Computed values

- baddeleyite-type HfO₂, As dopant on a Hf site, total magnetic moment 0 μB for q = +1 and 1 μB for q = 0: HISS (remark: one charge is never the lowest (negative U); such barriers missed their lab check, and real ones can be far lower) electron capture barrier from Marcus theory (initial charge state +1) 0.05 eV